Calculated properties

Compound & Symmetry & Case & Theory & Quadrupole coupling eQVzz/h of ⁶⁹Ga [MHz] & Net spin on the atom (in its Voronoi cell) [electrons] \\
\hline
wurtzite gallium mononitride & P6$_{3}$mc & S atom occupying a N lattice site neighboring a vacant Ga site, charge 0, spin 1, about C1 symmetry, nucleus: Ga with 4 N at 1.92 to 1.95 Å, 1.94 Å from the atom with the most spin & DD-PBE0 on HSE06 geometries & 12.3 & -0.003 \\